First-principles data

| crystal | space group | case | method | remark | result |
|---|---|---|---|---|---|
| 4H-silicon carbide | - | (Sc_Si–C_i) defect complex, most stable geometry for each charge state | DFT-HSE06 | not checked against measurements | relaxation volume of the defect with charge -1, electron chemical potential at the VBM 19.5 Å³; relaxation volume of the defect with charge -1, electron chemical potential at the CBM 19.1 Å³; dΔE_f/dε for (001) in-plane biaxial strain (positive in tension), q = -1, εF = 0 at the VBM -630 meV/%; dE_f/dε for uniaxial stress ∥ [100] (ε > 0 in tension, q = -1, EF = E_VBM, min. over orientations) -296 meV/%; max ∂E_form/∂ε for [100] uniaxial stress, tension positive, maximum taken over orientations, charge state q = -1, εF = VBM -156 meV/% |
| hexagonal gallium nitride | - | (Cd_Ga–Fe_Ga) defect complex, most stable geometry for each charge state | DD-r2SCAN | not checked against measurements | relaxation volume ΔV_rel of the 0 charge state 8.5 Å³; rate of change of formation energy with (001) in-plane biaxial tensile strain at charge 0 -141 meV/%; strain derivative of the defect formation energy for uniaxial stress along [100] (tensile strain positive), charge state 0, minimum over defect orientations -68 meV/%; strain sensitivity of the defect formation energy under [100] uniaxial tensile stress, signed maximum over orientations (q = 0) -10 meV/% |
| wurtzite aluminum nitride | P63mc | (Ga_Al–Si_Al) defect complex, most stable geometry for each charge state | DFT-r2SCAN | not checked against measurements | relaxation volume of the defect with charge +1, electron chemical potential at the VBM -1.3 Å³; relaxation volume of the defect with charge +1, electron chemical potential at the CBM 5.4 Å³; dΔE_f/dε for (001) in-plane biaxial strain (positive in tension), q = +1, εF = 0 at the VBM 144 meV/%; dE_f/dε for uniaxial stress ∥ [100] (ε > 0 in tension, q = +1, EF = E_VBM, min. over orientations) 50 meV/%; max ∂E_form/∂ε for [100] uniaxial stress, tension positive, maximum taken over orientations, charge state q = +1, εF = VBM 52 meV/% |
| cubic indium phosphide | F-43m | Sn_i defect, at the global minimum of its migration energy profile | DFT-HSE06 | a rival form or path lies close; the same calculation in r2SCAN missed its lab check | relaxation volume ΔV_rel of the 0 charge state 35.4 Å³ |
| cuprite (cuprous oxide) | - | (N_O–Zn_Cu) defect complex, most stable geometry for each charge state | DD-r2SCAN | not checked against measurements | relaxation volume ΔV_rel of the 0 charge state 1.2 Å³; rate of change of formation energy with (001) in-plane biaxial tensile strain at charge 0 -2 meV/%; strain derivative of the defect formation energy for uniaxial stress along [110] (tensile strain positive), charge state 0, minimum over defect orientations -3 meV/%; strain sensitivity of the defect formation energy under [110] uniaxial tensile stress, signed maximum over orientations (q = 0) 2 meV/% |
| HfO2 (hafnium oxide) | Pca21 | (Sc_Hf–Si_Hf) defect complex, most stable geometry for each charge state | DD-r2SCAN | not checked against measurements | relaxation volume of the defect with charge -2, electron chemical potential at the VBM 4.8 Å³; relaxation volume of the defect with charge -2, electron chemical potential at the CBM 1.2 Å³ |
| silicon-I | - | (Se_Si–V_Si) defect complex, most stable geometry for each charge state | DD-r2SCAN | the spin is unsure | relaxation volume ΔV_rel of the 0 charge state -9.5 Å³; rate of change of formation energy with (001) in-plane biaxial tensile strain at charge 0 74 meV/%; strain derivative of the defect formation energy for uniaxial stress along [110] (tensile strain positive), charge state 0, minimum over defect orientations 2 meV/%; strain sensitivity of the defect formation energy under [110] uniaxial tensile stress, signed maximum over orientations (q = 0) 68 meV/% |
| ZB gallium arsenide | - | N_i defect, at the global minimum of its migration energy profile | DFT-HSE06 | the same calculation in r2SCAN missed its lab check | relaxation volume of the defect with charge -1, electron chemical potential at the VBM 10.5 Å³; relaxation volume of the defect with charge -1, electron chemical potential at the CBM -8.3 Å³ |
| rhombohedral lanthanum aluminate | - | (Hf_Al–V_Al) defect complex, most stable geometry for each charge state | DFT-r2SCAN | rough, as the host's stress is far from linear; not checked against measurements | relaxation volume of the defect with charge -2, electron chemical potential at the VBM 23.2 Å³; relaxation volume of the defect with charge -2, electron chemical potential at the CBM 25.1 Å³; dΔE_f/dε for (001) in-plane biaxial strain (positive in tension), q = -2, εF = 0 at the VBM -470 meV/%; dE_f/dε for uniaxial stress ∥ [100] (ε > 0 in tension, q = -2, EF = E_VBM, min. over orientations) -123 meV/%; max ∂E_form/∂ε for [100] uniaxial stress, tension positive, maximum taken over orientations, charge state q = -2, εF = VBM -95 meV/% |
| diamond-cubic Ge | Fd-3m | interstitial O, in the lowest form on its migration path | DFT-r2SCAN | this method missed its lab check | relaxation volume ΔV_rel of the 0 charge state 13.8 Å³ |
| cubic Y2O3 | Ia-3 | Ge on Y's site next to interstitial O, in its lowest form at each charge | DFT-r2SCAN | not checked against measurements | relaxation volume of the defect with charge +2, electron chemical potential at the VBM -3.2 Å³; relaxation volume of the defect with charge +2, electron chemical potential at the CBM 5.5 Å³ |
| sinoite (disilicon dinitride oxide) | - | interstitial vanadium atom, at the global minimum of its migration energy profile | DFT-HSE06 | a rival form or path lies close; not checked against measurements | relaxation volume of the defect with charge +2, electron chemical potential at the VBM -7.9 Å³; relaxation volume of the defect with charge +2, electron chemical potential at the CBM 10.7 Å³ |
| zinc-blende gallium antimonide | F-43m | Ti_Ga defect, most stable geometry for each charge state | DD-r2SCAN | not checked against measurements | relaxation volume of the defect with charge -1, electron chemical potential at the VBM 9.0 Å³; relaxation volume of the defect with charge -1, electron chemical potential at the CBM -14.3 Å³; dΔE_f/dε for (001) in-plane biaxial strain (positive in tension), q = -1, εF = 0 at the VBM -36 meV/%; formation energy strain slope, uniaxial tension ∥ [110], q = -1, EF − E_VBM = 0 -17 meV/% |
| HfZrO4 (HZO) | Pc | (Mg_Hf–V_O) defect complex, ordered alloy, lowest-energy configuration for each charge state | DFT-r2SCAN | not checked against measurements | relaxation volume ΔV_rel of the 0 charge state 0.4 Å³; rate of change of formation energy with (001) in-plane biaxial tensile strain at charge 0 57 meV/%; slope of defect formation energy vs. axial tensile strain, uniaxial stress in the [100] direction, q = 0 34 meV/% |
| alpha-quartz silica | - | (Hf_Si–K_i) defect complex, most stable geometry for each charge state | DFT-r2SCAN | depends on the cell's size; not checked against measurements | relaxation volume of the defect with charge +1, electron chemical potential at the VBM 51.0 Å³; relaxation volume of the defect with charge +1, electron chemical potential at the CBM 65.9 Å³; dΔE_f/dε for (001) in-plane biaxial strain (positive in tension), q = +1, εF = 0 at the VBM -234 meV/%; dE_f/dε for uniaxial stress ∥ [100] (ε > 0 in tension, q = +1, EF = E_VBM, min. over orientations) -149 meV/%; max ∂E_form/∂ε for [100] uniaxial stress, tension positive, maximum taken over orientations, charge state q = +1, εF = VBM -16 meV/% |
| rutile SnO2 | P42/mnm | interstitial Au, in the lowest form on its migration path | DFT-HSE06 | not checked against measurements | relaxation volume of the defect with charge +1, electron chemical potential at the VBM 17.6 Å³; relaxation volume of the defect with charge +1, electron chemical potential at the CBM 26.5 Å³ |
| monoclinic zirconia | P21/c | (C_O–Sr_Zr) defect complex, most stable geometry for each charge state | DFT-r2SCAN | not checked against measurements | relaxation volume of the defect with charge -1, electron chemical potential at the VBM 17.9 Å³; relaxation volume of the defect with charge -1, electron chemical potential at the CBM 17.8 Å³ |
| rutile germanium dioxide | - | (Ga_Ge–Si_Ge) defect complex, most stable geometry for each charge state | DD-r2SCAN | not checked against measurements | relaxation volume ΔV_rel of the 0 charge state -0.4 Å³ |
| wurtzite ZnO | P63mc | Ag on Zn's site next to a vacancy of Zn, in its lowest form at each charge | HSEsol | not checked against measurements | relaxation volume ΔV_rel of the 0 charge state 2.8 Å³; rate of change of formation energy with (001) in-plane biaxial tensile strain at charge 0 -40 meV/%; strain derivative of the defect formation energy for uniaxial stress along [100] (tensile strain positive), charge state 0, minimum over defect orientations -39 meV/%; strain sensitivity of the defect formation energy under [100] uniaxial tensile stress, signed maximum over orientations (q = 0) 3 meV/% |
| MgO (magnesium oxide) | Fm-3m | (Ti_Mg–H_i) defect complex, most stable geometry for each charge state | DFT-r2SCAN | not checked against measurements | relaxation volume ΔV_rel of the 0 charge state 8.0 Å³ |